Computed values

LDA gives orthorhombic WRe<sub>3</sub>Te<sub>8</sub> (No. 44) a calculated bandgap energy of 0.00 eV.
LDA gives trigonal GeSi<sub>5</sub>C<sub>5</sub>Sn (No. 156) (+1.2% equibiaxial strain in (0001)) a calculated bandgap energy of 0.00 eV.